Calculated properties

Calculations on a free-standing 1.41 nm thick (100) film of Mo3Si (trimolybdenum silicide) (Pm-3n, #223) (11 atomic layers, both faces Mo/Si-terminated) with RPBE on rescaled r2SCAN geometries (remark: not checked against measurements) yield an excess energy over the bulk crystal (0 K, surplus atoms referred to diamond Si) of 0.273 eV/atom and an excess energy per nominal surface area (0 K, surplus atoms referred to diamond Si) of 2.07 J/m².

With RPBE//rev-vdW-DF2, we obtain for AlCl3 adsorbed on Al-terminated Al3Ta(110) precovered with 15.1 F per nm² (1.4 nm² cell) (remark: the same calculation in rev-vdW-DF2 missed its lab check on clean surfaces; the surface itself rearranges; the layer rearranges into a lower form than its reference; it may split as it lands; the search may have missed a lower arrangement of the layer; may include a further rebuilding of the surface) an adsorption energy (negative if bound) of -0.72 eV.

Calculations on a C atom (in C12H29N3Ta; bonded to 3 H and C; one of 7 alike) of the adsorbed product of the step O-H* + Ta(NtBu)(NEt2)3 → O-Ta(NtBu)(NEt2)2* + HNEt2 on amorphous InGaZnO4 with 6.9 OH groups/nm² (coverage 0.86 per nm²) with r2SCAN ΔSCF on r2SCAN+rVV10 geometries (remark: its lab check passed, but had no case like this; one small patch, and a learned potential made the glass; the surface is metastable, as it has a lower form; the product may have lower forms) yield a core-level C 1s binding energy (from the vacuum level of the adsorbate-free surface, calibrated to one measured line) of 289.28 eV.

With HSE06 ΔSCF on r2SCAN+rVV10 geometries, we obtain for an N atom (in C10H31N5Ta; bonded to 2 C and Ta; one of 4 alike) of reacted Ta(NMe2)5 (turned into C10H31N5Ta (with H from the slab, on O)) on hydroxylated (-111) surface of monoclinic ZrO2 with 4.5 bridging OH groups per nm² (coverage 0.75 per nm²) (remark: its lab check passed, but had no case like this; other products may be lower) a core-level N 1s binding energy (from the vacuum level of the adsorbate-free surface, calibrated to one measured line) of 402.58 eV.

With a mean-field microkinetic model on optB88-vdW//rev-vdW-DF2 (worse than guessing on published processes), we obtain for thermal ALD of Mo on Mo(111) from MoO2(acac)2, then HCOOH (doses: 10 Pa for 2 s then 100 Pa for 10 s, with 5 s purges, acac: acetylacetonate) (remark: this model missed its lab check; the precursor already loosens a ligand as it lands; the model has no sink for the precursor's carbon, so any that stays limits growth; a real surface may go on oxidising; no growth of Mo, with solid C favoured; that may be false, as this functional puts deposition too far uphill) a net Mo growth per cycle (100 °C) of 0.00 atoms/nm² and a net Mo growth per cycle (200 °C) of -0.019 atoms/nm².

With DD-r2SCAN, we obtain for the Se_O defect in beta-gallium oxide (on the O site with 3 Ga neighbours at a mean 1.91 Å, net spin 0 μB at charge +2 and 1 μB at charge +1) (remark: a lower electronic state was found; one charge is never the lowest (negative U); such values missed their lab check) a vertical emission energy if radiative (electron capture at charge +2) of 0.57 eV.

Calculations on the reaction Zr(OiPr)2* + iPrOH(g) → Zr(OiPr)3* + H* (on O) at a top Zr atom (originally bonded to 6 O) on ZrO2(-111) (monoclinic phase, bare surface) (1.33 nm² cell) with RPBE//r2SCAN+rVV10 (remark: not checked against measurements; a state may be metastable; crowded by its periodic images) yield a reaction energy of the ligand's uptake of 0.53 eV.

With RPBE on r2SCAN geometries, we obtain for an extra Be atom in amorphous Ti42Si8N50 (relaxed from the largest voids, mean over sites) (remark: not checked against measurements; a learned potential made the glass) a solution energy (against bulk Be) of -0.44 eV.

Calculations on TiI4* dissociation into TiI3* and I* on Al-terminated Al3Ti(110) with 17.1 preadsorbed H atoms per nm² (1.4 nm² cell) with harmonic transition-state theory on r2SCAN+rVV10//rev-vdW-DF2 (remark: the same calculation in rev-vdW-DF2 missed its lab check on clean surfaces' barriers; the search may have missed a lower arrangement of the layer; may be too fast, as any rise to the separated fragments isn't counted) yield a log10 of the reaction probability per collision from the gas (300 °C, if the layer doesn't block it) of 0.0.

Calculations on an unsupported (100) nanosheet comprising 8 cationic layers of t-HfO2 (P42/nmc) (indexed on a 3.6 × 3.6 × 5.2 Å cell, with 1 × (O replaced by NH) on each face per 37 Å² cell) with one-shot HSE06 on r2SCAN+rVV10 orbitals and geometries (remark: not checked against measurements; it may have no barrier to the lower form; sensitive to the arrangement of H; only metastable; the k-mesh can miss a band edge) yield an electron affinity (from the bulk band edge, mean of both faces) of 0.90 eV.

Calculations on a Ga atom (bonded to 5 O; 3.68 Å from the defect) at an O vacancy holding two H (charge 0; as two H on metals; the missing O was bonded to 2 In and 2 Ga; nearest metals Ga at 2.0 Å, Ga at 2.0 Å, In at 2.6 Å, In at 2.6 Å and Ga at 3.5 Å) in amorphous In-Ga oxide (In:Ga = 2:1) with HSE06 on r2SCAN geometries (remark: such values missed their lab check; a learned potential made the glass) yield a quadrupole coupling C_Q of ⁷¹Ga of 26.7 MHz.

Calculations on the (Mn_Ga–Si_Ga) defect complex in wurtzite gallium nitride (P6_3mc, #186) (charge +1, Cs symmetry, local vibrational mode: the 8th highest of 8, in a phonon gap) with DFT (r2SCAN) yield a share of the mode's kinetic energy (on the defect's Si) of 0.36, a share of the mode's kinetic energy (on an N 1.75 Å from the defect's Si) of 0.13, a share of the mode's kinetic energy (on an N 1.79 Å from the defect's Si) of 0.11, a share of the mode's kinetic energy (on a nearby Ga) of 0.06, a share of the mode's kinetic energy (on an N 1.78 Å from the defect's Si, the higher in share of 2 such) of 0.03 and a share of the mode's kinetic energy (on an N 1.78 Å from the defect's Si, the lower in share of 2 such) of 0.03.

With harmonic transition-state theory on r2SCAN+rVV10//rev-vdW-DF2, we obtain for the reaction SiH3CH3* → SiH2CH3* + H* on Si-terminated CoSi2(111) precovered with 9.9 Cl per nm² (1.12 nm² cell) (remark: the same calculation in rev-vdW-DF2 missed its lab check on clean surfaces' barriers; the layer has a lower arrangement that the search missed; the surface itself rearranges; the layer rearranges into a higher form than its reference, and a lower one may exist; may include a further rebuilding of the surface) a log10 of the reaction probability per collision from the gas (300 °C, if the layer doesn't block it) of -22.0.

Calculations on the (Zn_Al–H_i) defect complex in alpha-alumina (net spin 1 μB at charge -1 and 0 μB at charge -2) with DFT (r2SCAN) (remark: one charge is never the lowest (negative U); the pair isn't bound at some charges; such energies were too low in their lab check) yield a vertical emission energy if radiative (electron capture at charge -1) of 0.61 eV, a vertical photoionization energy (electron release from charge -2) of 4.49 eV, a vertical emission energy if radiative (hole capture at charge -2) of 2.66 eV and a vertical photoionization energy (hole release from charge -1) of 6.54 eV.

With ωB97M-V//ωB97X-D3(BJ), we obtain for the protolysis reaction Ti(CH3)Cl3(g) + (CH3)3CNH2(g) → Ti((CH3)3CNH)(CH3)Cl2(g) + HCl(g) (remark: this method missed its lab check on transition metals' reaction enthalpies) a reaction enthalpy at 298 K of 53.1 kJ/mol, a Gibbs energy of reaction at 100 °C and 1 bar of 60.9 kJ/mol, a Gibbs energy of reaction at 200 °C and 1 bar of 63.6 kJ/mol, a Gibbs energy of reaction at 300 °C and 1 bar of 66.3 kJ/mol and a Gibbs energy of reaction at 400 °C and 1 bar of 69.0 kJ/mol.

Calculations on the gas-phase oxidative addition IrCl3 + HI → IrHCl3I with ωB97X-D3(BJ) yield a I-H distance (broken bond, in the product) of 2.98 Å, a I-H Mayer bond order (broken bond, in the product) of 0.00, a Ir-I distance (new bond in the product) of 2.62 Å, a Ir-I Mayer bond order (new bond in the product) of 0.60, a Ir-H distance (new bond in the product) of 1.52 Å and a Ir-H Mayer bond order (new bond in the product) of 0.95.